Computed values

When BeMgGe2P4 (space group I-4, tetragonal) (cell parameters taken from BeCdGe2P4) is calculated with HSE06, the calculated E_gap is 1.98 eV.
We ran r2SCAN on orthorhombic BaSi2 (space group Pnma, orthorhombic) and found that its calculated E_gap is 1.04 eV. Experimentally, it has a band gap of 1.3 eV (orthorhombic, BaSi2 type, 300 K, indirect; one of two listed values).
We ran v2-sregTM on Fe2Pd6CuAg (space group Cm) and found that its calculated E_gap is 0.00 eV.
We ran vdW-DF2 on Hf3Nb3Pt2 (space group Pmm2, orthorhombic) and found that its calculated E_gap is 0.00 eV.